First-principles data

With r2SCAN+rVV10, we obtain for the reaction Si-Si + CH3OH → Si-OCH3 + H-Si of one molecule with one Si-Si bond in hydrogenated amorphous silicon, with 10% H (modelled as H12Si108) (at one 2.38 Å bond picked as typical, with the attacked Si bonded to 4 Si, and the leaving Si to 4 Si at angles of 96°, 110° and 131° to the bond, with the molecule beside it, before it reacts) (remark: a learned potential made the glass) a distance between the attacked and leaving Si atoms of 2.37 Å, a d(Si–O) between the attacked atom and the O from the molecule of 7.97 Å, an O(molecule)–H(transferred) distance of 0.97 Å and a leaving Si–transferred H separation of 7.14 Å.

With r2SCAN+rVV10, we obtain for an MFM capacitor at V = 0 (film: Pca21 Hf0.5Zr0.5O2 (001), both electrodes: Mo (110)) (8 cation monolayers, ordered alloy, bcc Mo epitaxially strained to the film, abrupt interfaces, single domain, cubic fluorite reference for P, modified top interface (outermost cations all Sc, 1/2 O vacancies per outermost cation), P directed from the film into the top electrode) (remark: not checked against measurements; the film became distorted at an interface) a top-contact Schottky barrier for electrons minus that of the stoichiometric contact of -0.69 eV.

Calculations on the point defect Ir_Zr in monoclinic zirconia (space group #14) (spin-polarized, total moment 1 μB at charge state 0 and 0 μB at charge state -1) with DD-r2SCAN (remark: such barriers missed their lab check, and real ones can be far lower) yield an E_b,n (classical, CC diagram, q = 0 before capture) of 1.53 eV and an electron capture barrier from Marcus theory (initial charge state 0) of 1.44 eV.

With DD-PBE0 on HSE06 geometries, we obtain for N on O's site next to interstitial Li in monoclinic HfO2 (space group P21/c) (charge -1, spin 1/2, on the O site with 4 Hf at a mean 2.20 Å, about C1 symmetry) (remark: this charge is never the stable one) a spin population summed over all Hf atoms of 0.54 electrons, a spin population summed over all Li atoms of 0.16 electrons, a spin population summed over all N atoms of 0.00 electrons and a spin population summed over all O atoms of 0.30 electrons.

Calculations on cleavage of TaCl5* into TaCl4* + Cl* on a TaSi2(10-12) slab terminated by Si and pre-covered by 3.9 N(CH3)2 per nm² (surface cell area 1.53 nm²) with harmonic transition-state theory on RPBE//rev-vdW-DF2 (remark: the layer rearranges into a higher form than its reference, and a lower one may exist; the barrier may be far too high, as the top wasn't joined to the reactant; no saddle, as the path falls straight to the products; may be too fast, as any rise to the separated fragments isn't counted; the reactant is unbound in this method, so this means little) yield a decadic logarithm of the forward rate coefficient in s⁻¹ at 200 °C of -25.4, a decadic logarithm of the forward rate coefficient in s⁻¹ at 300 °C of -19.0 and a decadic logarithm of the forward rate coefficient in s⁻¹ at 400 °C of -14.5.

Calculations on an In atom (bonded to 6 O; 3.50 Å from the defect) at an O vacancy holding one H (charge -1; as H on metal; the missing O was bonded to 2 In and 2 Zn; nearest metals Zn at 1.5 Å, In at 1.7 Å, Zn at 2.1 Å, In at 2.5 Å and In at 3.5 Å) in amorphous In-Ga-Zn oxide (In:Ga:Zn = 2:1:3) with r2SCAN (remark: such values missed their lab check, which had only other elements; a learned potential made the glass; it may ionize in a larger cell; metals trap two of the electrons, and in HSE06 such forms are almost never as stable as charge +1) yield an indium-115 quadrupolar coupling C_Q of 106 MHz and an asymmetry parameter of the nuclear quadrupole interaction of 0.58.

With binary-encounter-Bethe (BEB) theory on G0W0 levels//ωB97X-D3(BJ), we obtain for gaseous Si(SiH3)Cl3 (name: trichloro(silyl)silane) (remark: not checked against measurements) an ionization rate constant K_iz for Maxwellian electrons at T_e = 2 eV of 2.9e-16 m³/s, an ionization rate constant K_iz for Maxwellian electrons at T_e = 3 eV of 3e-15 m³/s, an ionization rate constant K_iz for Maxwellian electrons at T_e = 5 eV of 2.2e-14 m³/s and an ionization rate constant K_iz for Maxwellian electrons at T_e = 10 eV of 1.2e-13 m³/s.

Calculations on planar-constrained hexagonal h-GaN with 4.17% of the cations replaced by Li and 8.33% by Hf (unstressed, disorder represented by a single Ga42Hf4Li2N48 quasirandom cell) with r2SCAN+rVV10 (remark: not checked against measurements) yield an energy referenced to the wurtzite polymorph of 367.3 meV per formula unit.

Calculations on the (In_Ga + Be_Ga) complex in beta-gallium oxide (net charge -1, at one Ga lattice position having 4 O atoms 1.84 to 1.87 Å away and another having 6 O atoms 1.94 to 2.07 Å away) with r2SCAN (remark: such values missed their lab check) yield an O 1s E_B(defective) − E_B(pristine) in the initial-state picture for an atom 3.2 Å from the defect centre of -0.31 eV and an O 1s E_B(defective) − E_B(pristine) in the initial-state picture for an atom 3.8 Å from the defect centre of -0.34 eV.

With r2SCAN, we obtain for Si3Ge in the P-4m2 structure with 12.5% Tl occupancy of the Ge sublattice (1.5×10²¹ cm⁻³) (ordered alloy phase, periodic dopants in the neutral charge state, undoped r2SCAN lattice vectors, spin-orbit effects omitted) (remark: the same calculation in HSE06 missed its lab check; the mass is rough, as the band is strongly mixed) a m*_opt (holes) of 0.377 m₀ and an ω_p (unscreened) of 2.35 eV.

Calculations on the aqueous conversion of [ZnBr2(H2O)2] (tetrahedral, singlet) to [ZnBr2(H2O)3] (trigonal bipyramidal, singlet) (reaction balanced with liquid water) with ωB97M-V/SMD//B3LYP-D4 with no outer waters (remark: not checked against measurements) yield a standard-state Gibbs free energy change (25 °C) of 5.1 kJ mol⁻¹.

With PBEsol, we obtain for the solute element Zn at the (100)-oriented free surface of copper (space group #225) (unreconstructed vicinal (9 -1 1) surface, steps along [011], terrace width 11.4 Å, one Zn per 7.6 Å of step length, Zn substituting for a surface-layer Cu atom at the foot of the step) a height relative to the unrelaxed step edge of -1.61 Å, a signed horizontal distance from the ideal, unrelaxed step edge (downhill positive) of 1.38 Å and a shortest zinc-copper distance of 2.48 Å.